DFT results

Task: estimate the DFT-r2SCAN result for an In atom (bonded to 5 O; 3.92 Å from the defect) at an O vacancy holding one H (charge -1; as H on metal; the missing O was bonded to 1 Ga and 2 Zn; nearest metals Ga at 1.8 Å, Zn at 2.1 Å, Zn at 2.6 Å, In at 2.9 Å and Ga at 3.1 Å) in a-InGaZnO4 (low density, 5.53 g/cc) (remark: not checked against measurements; a learned potential made the glass; the structure isn't a minimum in HSE06; it may ionize in a larger cell; metals trap two of the electrons, and in HSE06 such forms are almost never as stable as charge +1; includes a lasting rearrangement of the glass; without the cell's charged background, about 0.2 eV higher per unit of positive charge; with the core hole its sign may differ).
Answer: initial-state In 1s binding-energy shift (relative to its element's mean in the defect-free film) 0.38 eV and initial-state In 1s binding-energy shift (relative to the same atom without the defect) 0.05 eV